interstitial H near the interface of amorphous Al2O3 on amorphous SiO2, 3.6 Å into the amorphous SiO2 from interface 1, bonded to 1 O at charge +1, bonded to 1 Si at charge -1, Fermi level at the VBM of amorphous Al2O3, against H2 molecules / HISS (remark: one site in one model; not checked against measurements) / ΔEf, charge state 0: 2.28 eV
amorphous In2O3, In atom (bonded to 6 O at 2.10 to 2.29 Å) (the higher in coupling of 2 such), defect-free, quenched sample 7 / r2SCAN with semicore states (remark: such values missed their lab check, which had only other elements; a learned potential made the glass) / indium-115 quadrupolar coupling C_Q: 285 MHz
SiH(SiH₃)₂-H + HF (Si-H cleavage in water, Si cluster model), no further explicit waters, etchant at 1 mol/L, direct path with no adduct / ωB97M-V/SMD//B3LYP-D4 (remark: this method missed its lab check) / Gibbs free energy of the reactant complex relative to the separated reactants at 25 °C: 19.8 kJ/mol / Gibbs energy of the activated complex minus that of the isolated reactants at 25 °C (Si–F formation and Si–H rupture with transfer of hydrogen): 169.2 kJ/mol / relative free energy of the product complex (PC) at 25 °C, with the sum of the isolated reactants set to zero: -61.2 kJ/mol
H_i near the SiO₂/Si(001) interface in model 2, 1.4 Å into the Si from interface 1, bonded to 2 Si at charge +1, bonded to 1 Si at charge -1 / TASK (remark: one site in one model; includes a wider rearrangement of the stack; the same calculation in HSE06 missed its lab check) / effective correlation energy U_eff at charge state 0: 0.49 eV